Computed values

Crystal, Space group, Functional, Result
InTlCaCl4, "Cm, #8", DFT (r2SCAN), ΔHf -1.78 eV per atom
strontium orthogermanate, "P21/m, #11", r2SCANh, theoretical band gap 5.23 eV